BLYP run on Al4NSb3 (Cm) finished: mean atomic volume = 27.3 Å3/atom